We ran r²SCAN on Zr2TiZn5 in I4/mmm, No. 139 and found that its real part of the dielectric function at 633 nm is -1.3 and its imaginary dielectric function ε2(633 nm) is 22.
We ran r²SCAN on gamma′-Ni3Ga and found that its real part of the dielectric function at 633 nm is -12 and its imaginary dielectric function ε2(633 nm) is 24.
We ran r²SCAN on V3MoMn2 in P4/mmm and found that its real part of the dielectric function at 633 nm is 0.68 and its imaginary dielectric function ε2(633 nm) is 30.
When Mg2Pd3P in R-3m, No. 166 is calculated with r²SCAN, the real part of the dielectric function at 633 nm is -8.5 and the imaginary dielectric function ε2(633 nm) is 18.
When UNbB4 in P6/mmm is calculated with r²SCAN, the real part of the dielectric function at 633 nm is -0.40 and the imaginary dielectric function ε2(633 nm) is 28.
We ran r²SCAN on MgCu2Zn3 in Cmcm, No. 63 and found that its real part of the dielectric function at 633 nm is -21 and its imaginary dielectric function ε2(633 nm) is 22.
When CaPd6As4 in P-6m2, No. 187 is calculated with r²SCAN, the real part of the dielectric function at 633 nm is -5.2 and the imaginary dielectric function ε2(633 nm) is 14.
When RuZnP in Pnma is calculated with r²SCAN, the real part of the dielectric function at 633 nm is 9.5 and the imaginary dielectric function ε2(633 nm) is 16.
When La2Rh2Sn in Immm, No. 71 is calculated with r²SCAN, the real part of the dielectric function at 633 nm is 4.7 and the imaginary dielectric function ε2(633 nm) is 19.
When Ba2FePtO6 in Fm-3m, No. 225 is calculated with r2SCAN+U, the real part of the dielectric function at 633 nm is 7.5 and the imaginary dielectric function ε2(633 nm) is 3.1.
When Mg3In2Ga2 in C2/m, No. 12 is calculated with r²SCAN, the real part of the dielectric function at 633 nm is -35 and the imaginary dielectric function ε2(633 nm) is 24.
We ran r²SCAN on Ca2Ag5Zn2Al in P4/mbm, No. 127 and found that its real part of the dielectric function at 633 nm is -18 and its imaginary dielectric function ε2(633 nm) is 8.2.
We ran r²SCAN on Fe3Co4Ge in P4/mmm, No. 123 and found that its real part of the dielectric function at 633 nm is -1.5 and its imaginary dielectric function ε2(633 nm) is 28.
We ran r²SCAN on Mg2Ag7 in Cmcm, No. 63 and found that its real part of the dielectric function at 633 nm is -20 and its imaginary dielectric function ε2(633 nm) is 4.6.
We ran r²SCAN on Mg2Au3Zn4 in C2/m, No. 12 and found that its real part of the dielectric function at 633 nm is -22 and its imaginary dielectric function ε2(633 nm) is 25.
We ran r²SCAN on Y4NiAg in F-43m, No. 216 and found that its real part of the dielectric function at 633 nm is 1.9 and its imaginary dielectric function ε2(633 nm) is 22.
When SrPd6In6 in Immm, No. 71 is calculated with r²SCAN, the real part of the dielectric function at 633 nm is -6.9 and the imaginary dielectric function ε2(633 nm) is 17.
We ran r²SCAN on Yb2Pd3Ga9 in C2/c and found that its real part of the dielectric function at 633 nm is 2.0 and its imaginary dielectric function ε2(633 nm) is 37.
When CsCu4Se3 in P4/mmm, No. 123 is calculated with r²SCAN, the real part of the dielectric function at 633 nm is 5.5 and the imaginary dielectric function ε2(633 nm) is 1.5.
When Hf2Ru5SiB2 in P4/mbm, No. 127 is calculated with r²SCAN, the real part of the dielectric function at 633 nm is 13 and the imaginary dielectric function ε2(633 nm) is 18.
We ran r²SCAN on LaYAg3 in Cmcm and found that its real part of the dielectric function at 633 nm is -8.0 and its imaginary dielectric function ε2(633 nm) is 11.
We ran r²SCAN on Mn2RhAuN in P4/mmm, No. 123 and found that its real part of the dielectric function at 633 nm is 3.9 and its imaginary dielectric function ε2(633 nm) is 20.
We ran r²SCAN on RhSi4As4 in P1 and found that its real part of the dielectric function at 633 nm is 13 and its imaginary dielectric function ε2(633 nm) is 3.9.
We ran r²SCAN on NiRh5In6 in P2/m and found that its real part of the dielectric function at 633 nm is -1.1 and its imaginary dielectric function ε2(633 nm) is 14.
When SrCa2Zn3 in P4/mmm is calculated with r²SCAN, the real part of the dielectric function at 633 nm is -5.5 and the imaginary dielectric function ε2(633 nm) is 12.
We ran r²SCAN on BaSrZnIn in F-43m and found that its real part of the dielectric function at 633 nm is -6.0 and its imaginary dielectric function ε2(633 nm) is 16.
When Y2Ni2In3 in C2/m, No. 12 is calculated with r²SCAN, the real part of the dielectric function at 633 nm is -1.4 and the imaginary dielectric function ε2(633 nm) is 19.
We ran r²SCAN on MoFeNiPt in I-4m2, No. 119 and found that its real part of the dielectric function at 633 nm is 0.54 and its imaginary dielectric function ε2(633 nm) is 33.
We ran r²SCAN on CaMg4Ge3 in P4/mmm, No. 123 and found that its real part of the dielectric function at 633 nm is 21 and its imaginary dielectric function ε2(633 nm) is 16.
We ran r²SCAN on Sr2LaSi4 in Immm, No. 71 and found that its real part of the dielectric function at 633 nm is 1.8 and its imaginary dielectric function ε2(633 nm) is 7.7.
We ran r²SCAN on AuZn3 in P6_3/mmc, No. 194 and found that its real part of the dielectric function at 633 nm is -5.7 and its imaginary dielectric function ε2(633 nm) is 30.
We ran r²SCAN on Sc8CSe3S4 in R-3m, No. 166 and found that its real part of the dielectric function at 633 nm is -1.1 and its imaginary dielectric function ε2(633 nm) is 5.1.